We ran HSE on Ruddlesden-Popper Ba$_2$SnO$_4$ (space group I4/mmm) and found that its calculated minimum direct band gap is 4.71 eV.
We ran HSE on the actinium gallium oxide AcGaO$_3$ (space group Pm$\bar{3}$m) and found that its calculated minimum direct band gap is 5.01 eV and its calculated band gap including spin-orbit coupling is 4.85 eV.